DFT results

N-site C paired with interstitial H in β-Si3N4 (P63/m, No. 176) (charge -1, spin 1/2, on the N site with 3 Si at a mean 1.74 Å, about Cs symmetry, nucleus: Si with 4 N at 1.71 to 1.73 Å, 3.11 Å from the atom with the most spin, mean of 2 alike) was studied in r²SCAN on HSE06 geometries (remark: this charge is never the stable one; the isotropic part lacks core polarization), where its isotropic part of the ²⁹Si hyperfine tensor equals -95.4 MHz and its ²⁹Si dipolar hyperfine coupling T (A∥ = a_iso + 2T) equals -4.04 MHz.
C-site B paired with C-site F in 4H-SiC (P63mc, No. 186) (4H polytype, charge +1, spin 1/2, on the quasi-cubic site of C and the quasi-cubic site of C, about C1 symmetry, nucleus: Si with 3 C at 1.89 to 1.90 Å and 1 B at 1.96 Å, 6.32 Å from the atom with the most spin) was studied in PBEsol on HSE06 geometries (remark: this charge is never the stable one; the isotropic part lacks core polarization), where its isotropic part of the ²⁹Si hyperfine tensor equals -29.2 MHz and its ²⁹Si dipolar hyperfine coupling T (A∥ = a_iso + 2T) equals -2.09 MHz.